First-principles data

r2SCAN+rVV10 gives tetrakis(dimethylamido)molybdenum adsorbed on amorphous SiO2 with 4.1 OH per nm² (1.45 nm² cell) (remark: one patch of a glass that a learned potential made; the slab has a lower form) a d(N_ads–H_surf), shortest of 1.60 Å and a net charge of the adsorbed molecule by Bader charge analysis of 0.19 e.